Calculated properties

Calculations on the reaction O-Co(EtCp)* + H2O → O-Co(OH)* + EtCpH (co-reactant's ligand exchange; following O-H* + Co(EtCp)2 → O-Co(EtCp)* + EtCpH; the grafted Co is bonded to one O and one OH of the surface) on hydroxylated α-cristobalite SiO$_{2}$(101) with 4.9 single silanols per nm² (1.63 nm² cell) with HSE06-D3(BJ)//r2SCAN+rVV10 (remark: not checked against measurements) yield a reaction energy (from the separated reactants to the separated products) of 0.73 eV, a reaction energy (from the separated reactants to the adsorbed products, before desorption) of -0.26 eV and a desorption energy of the gaseous product of 1.00 eV.
With r2SCAN+rVV10//rev-vdW-DF2, we obtain for the reaction CHCCH(O)CHCCH* → CHCCHCH(O)CC* + H* on Rh(100) (remark: not checked against measurements) a reaction energy (each species adsorbed separately) of 0.14 eV.
With rev-vdW-DF2, we obtain for the reaction Ti(CH3)* + H* → Ti* + CH4* on Si/Ti-terminated C54-TiSi2(131) (axes a < b < c) (remark: this method puts whole depositions too far uphill) a reaction energy (each species adsorbed separately) of 0.08 eV.
Calculations on the reaction Si-H + H2S → Si-SH + H2 of one molecule with one Si-H bond in a-SiC:H with 42 at.% H (modeled as Si$_{40}$C$_{44}$H$_{60}$) (at one 1.49 Å bond picked as typical, with the attacked Si bonded to 2 H and 2 C, and the leaving H to 1 Si) with r2SCAN+rVV10 (remark: this method missed its lab check on reaction energies; the glass is a bond-switching model) yield a reaction energy (from the free gas and the empty glass, with the by-product removed to the gas, negative if favourable) of 0.23 eV.
Calculations on the reaction AlH(Cp)* → AlH* + (Cp)* on Al/Cu-terminated η2-CuAl(001) (axes b < c < a) with optB88-vdW//rev-vdW-DF2 (remark: this method puts whole depositions too far uphill) yield a reaction energy (each species adsorbed separately) of -0.34 eV.
With rev-vdW-DF2 on r2SCAN+rVV10 geometries, we obtain for the reaction Al-O + HCl → Al-Cl + H-O of one molecule with one Al-O bond in glassy Zr$_{2}$Al$_{2}$O$_{7}$ (at one 1.81 Å bond picked as typical, with the attacked Al bonded to 5 O, and the leaving O to 1 Al and 2 Zr at angles of 101° and 125° to the bond) (remark: the same calculation in r2SCAN+rVV10 missed its lab check on reaction energies; a learned potential made the glass; other bonds change too; the search is unsure in glasses with a metal; the molecule falls apart with no barrier; the attacked bond doesn't fully break) a reaction energy (from the free gas and the empty glass, negative if favourable) of 1.77 eV.
With RPBE//rev-vdW-DF2, we obtain for the reaction Ni(CH2CHCH2)(Cp)* → Ni(cyclo[CCHCHCHCH])(CH2CHCH2)* + H* on Al-terminated NiAl(100) (remark: this method puts whole depositions too far uphill; an adsorbate's ring lies on the surface, and has nearly left its metal) a reaction energy (each species adsorbed separately) of -0.60 eV.
With r2SCAN+rVV10//rev-vdW-DF2, we obtain for decomposition of Ir(CO)* to Ir* + CO* on Si-terminated IrSi(011), axes b < a < c, pre-dosed with 15.3 Si per nm² (1.57 nm² cell) (remark: this method puts whole depositions too far uphill; the surface itself rearranges; the layer rearranges into a lower form than its reference; an adsorbed state may be short-lived; the layer is metastable) a reaction energy (each species adsorbed separately) of 0.17 eV.
With rev-vdW-DF2//r2SCAN+rVV10, we obtain for the reaction O-H* + O-In(NMe2)2* → (O)2In(NMe2)* + HNMe2 (later ligand exchange; following O-H* + In(NMe2)3 → O-In(NMe2)2* + HNMe2; the grafted In is bonded to two O of the surface) on bixbyite In$_{2}$O$_{3}$(111) with a bridging hydroxyl coverage of 3.4 OH/nm² (1.78 nm² cell) (remark: not checked against measurements) a reaction energy (to the separated products, at the best site found) of 1.27 eV and a reaction energy (to the adsorbed products, before desorption) of -0.05 eV.
Calculations on the step in which adsorbed CHCHCC(O)CH2CH2CC and adsorbed O react to give adsorbed CCHCC(O)CH2CH2CC and adsorbed OH on Ir(100) with optB88-vdW//rev-vdW-DF2 (remark: not checked against measurements) yield a reaction energy (each species adsorbed separately) of 0.38 eV.
With ωB97M-V//r2SCAN+rVV10, we obtain for the reaction H2O(g) + C2H5* → OH* + C2H6(g) (exchange with a surface group; the molecule's H atom bonds to the surface group's C atom, and the rest of the molecule stays on the surface) at a surface Al atom on otherwise clean AlN(10$\bar{1}$0) surface (a neighbouring N bears H, 1.23 nm² cell) (remark: not checked against measurements) a reaction energy (from the separated reactants to the separated products) of -1.21 eV.
Calculations on the reaction HCl* → Cl* + H* on Ni-terminated δ-Ni2Si(100) (axes b < a < c) precovered with 2.9 PF3 per nm² (1.05 nm² cell) with RPBE//rev-vdW-DF2 (remark: not checked against measurements) yield a reaction energy (each species adsorbed separately) of -1.01 eV.
With RPBE//rev-vdW-DF2, we obtain for the reaction CH3C(CH2)CH2* → tmm* + H* on Hf/N-terminated HfN(100) (tmm: trimethylenemethane) (remark: not checked against measurements) a reaction energy (each species adsorbed separately) of -0.13 eV.
With HSE06-D3(BJ)//r2SCAN+rVV10 with a ωB97M-V cluster correction, we obtain for the etch step (*C)3Si• + Cl2(g) → (*C)3SiCl + Cl(g) (the dangling bond taking Cl from Cl2) on 4H-SiC(0001), with one H on each top Si atom (0.98 nm² cell) (remark: not checked against measurements; its electronic state is in doubt; on the hexagonally stacked one of this polytype's two terraces; without the halogen atom's spin-orbit coupling) a reaction energy (from the separated reactants to the adsorbed products, before desorption) of -2.70 eV.
Calculations on the reaction cyclo[CH(Si)CHCHCHCH]* → (Cp)* + Si* on Co/Si-terminated CoSi2(110) with RPBE//rev-vdW-DF2 (remark: not checked against measurements) yield a reaction energy (each species adsorbed separately) of 0.32 eV.
With HSE06-D3(BJ)//r2SCAN+rVV10, we obtain for the reaction CH3* + H* → CH4(g) (recombinative desorption) at facing atoms of two dimer rows (Ge-CH3 and Ge-H) on otherwise clean Si(001)-2×1 (2.36 nm² cell) (remark: not checked against measurements; a bare dimer is flat rather than buckled in some state; a state with two lone dangling bonds may have a lower, spin-polarized form) a reaction energy (to the separated products) of 0.73 eV.
With HSE06-D3(BJ)//r2SCAN+rVV10, we obtain for the etch step (*Si)(*SiH)2Si(OH) + H2O2(g) → (*Si)(*SiH)Si(OH)2 + *SiH(OH) (H2O2 breaking the Si-Si chain bond) on H/Si(110) at a coverage of one H on every top-layer Si atom (1.25 nm² cell) (remark: not checked against measurements) a reaction energy (from the separated reactants to the product) of -4.00 eV.
Calculations on the elementary step CH$_{3}$NCH$_{2}$CH(CH$_{3}$)O* → CH$_{3}$CHCH$_{2}$NCH$_{3}$* + O* on the Al/Cu-terminated θ-CuAl$_{2}$(101) surface with optB88-vdW//rev-vdW-DF2 (remark: not checked against measurements; the surface itself rearranges) yield a reaction energy (each species adsorbed separately) of -0.81 eV.
Calculations on the reaction CH3CH2OH* → CH2CH2OH* + H* on Mo(110) precovered with 2.9 (CH3)3CN per nm² (1.75 nm² cell) with RPBE//rev-vdW-DF2 (remark: not checked against measurements) yield a reaction energy (each species adsorbed separately) of 0.35 eV.
Calculations on the elementary step SiHBr* → SiBr* + H* on the Si-terminated ZrSi$_{2}$(021) surface, axes c < a < b with RPBE//rev-vdW-DF2 (remark: not checked against measurements) yield a reaction energy (each species adsorbed separately) of -0.64 eV.
With RPBE//rev-vdW-DF2, we obtain for dissociation of adsorbed N(CH$_{3}$)$_{3}$ into CH$_{3}$N(CH$_{2}$)CH$_{3}$* and H* on Al-terminated ZrAl$_{3}$(110) (D0₂₃ structure) (remark: not checked against measurements) a reaction energy (each species adsorbed separately) of -0.05 eV.
Calculations on the reaction O-H* + (O)2SiCl2* → (O)3SiCl* + HCl (later ligand exchange; following O-H* + SiCl4 → O-SiCl3* + HCl and then O-H* + O-SiCl3* → (O)2SiCl2* + HCl; the grafted Si is bonded to three O of the surface) on hydroxylated monoclinic-phase HfO$_{2}$(001) at 7.6 bridging OH per nm² (1.06 nm² cell) with r2SCAN+rVV10 (remark: not checked against measurements) yield a reaction energy (to the separated products) of 2.01 eV and a reaction energy (to the separated products, at the best site found) of 1.72 eV.
With r2SCAN+rVV10, we obtain for the reaction Ga(CH3)3(g) → Ga(CH3)2* + CH3* (dissociative adsorption; Ga(CH3)2 goes to the In adatom and CH3 to the In rest atom) at an adatom and the nearest rest atom (bare In and bare In) on clean InN(0001)-(2×2) with In adatoms (1.30 nm² cell) (remark: not checked against measurements) a reaction energy (from the separated reactants to the product) of -1.26 eV.
With RPBE//rev-vdW-DF2, we obtain for the reaction Al(acac)(CH3)2* → Al(acac)(CH3)* + CH3* on Al-terminated Ni2Al3(10-11) (acac: acetylacetonate) (remark: this method puts whole depositions too far uphill) a reaction energy (each species adsorbed separately) of -0.52 eV.